First-principles data

When Hf6PtBi2 (P-62m) is calculated with r²SCAN, the average volume per atom is 22 A^3/atom.